Q: What does r²SCAN-D4/SMD//B3LYP-D4 give for the aqueous cleavage of the Si-H bond of Si(OSiH3)(SiH3)2-H (a cluster model of silicon's native oxide) by F⁻ (3 additional explicit H₂O, etchant at 1 mol L⁻¹, associative reaction path) (remark: this method missed its lab check; the change with temperature is unreliable)?
A: The log10 k (Eyring, per bond, k in s⁻¹, 80 °C, 1 M etchant) is 0.9.

Task: estimate the ωB97M-V/C-PCM//B3LYP-D4 result for the Si–O bond-breaking step in the wet etching of SiO$_{2}$ (modeled by the Si(OH)$_{2}$F-OSiH$_{3}$ cluster) by aqueous HF with H$_{3}$PO$_{4}$ (explicit solvation by 3 extra waters, 1 molar etchant in preassociated form, associative channel) (remark: this method missed its lab check; the change with temperature is unreliable).
Answer: log10 k (Eyring, per bond, k in s⁻¹, 80 °C, 1 M preassociated etchant) 3.3 and log10 k (Eyring, per bond, k in s⁻¹, 160 °C, 1 M preassociated etchant) 3.0